According to ωB97M-V//ωB97X-D3(BJ), gaseous WSCl (name: chlorosulfidotungsten) has a multiplicity of the most stable spin state of 4.

According to ωB97M-V//ωB97X-D3(BJ), gaseous Rh(MeCp)(CO)⁻ (anion of: carbonyl(methylcyclopentadienyl)rhodium) has a multiplicity of the most stable spin state of 2.

At the ωB97M-V//ωB97X-D3(BJ) level, gaseous Mo(OEt)⁺ (cation of: ethoxomolybdenum) shows a multiplicity of the most stable spin state of 5.

According to ωB97M-V//ωB97X-D3(BJ), gaseous W(CO)2⁻ (anion of: dicarbonyltungsten) (remark: spin-contaminated) has a multiplicity of the most stable spin state of 2.

According to ωB97M-V//ωB97X-D3(BJ), gaseous Al(CF3)2⁻ (anion of: bis(trifluoromethyl)aluminium) has a multiplicity of the most stable spin state of 1.

According to ωB97M-V//ωB97X-D3(BJ), gaseous TiH2Cl⁻ (anion of: chlorodihydridotitanium) has a multiplicity of the most stable spin state of 3.

At the ωB97M-V//ωB97X-D3(BJ) level, gaseous MoOCl(OtBu)⁻ (anion of: (tert-butoxo)chlorooxomolybdenum) shows a multiplicity of the most stable spin state of 2.

At the ωB97M-V//ωB97X-D3(BJ) level, gaseous WHCl2 (name: dichlorohydridotungsten) shows a multiplicity of the most stable spin state of 4.